First-principles data

compound; symmetry; system; method; result
Y₂ScGa₂; P4/mbm, #127; neutral gallium vacancy, supercell size: 30 atoms, reference: pure elements; DFT-PBEsol; E_f 2.18 eV
LaScH₂I₄; C2/m, #12; -; r2SCAN+D3(BJ); "hole conductivity effective mass (directional harmonic mean) 1.422 m₀; ΔH_mix relative to LaHI₂ (P63/mmc) and ScHI₂ (P63/mmc) 31.86 meV atom⁻¹"
Ba₄SiGe₃N₈; P4̄, #81; -; hybrid DFT (HSE06); computed electronic band gap 3.62 eV
Ti₃MnO₈; Cm, #8; -; PET-OMat-S (machine-learned potential); B0 169 GPa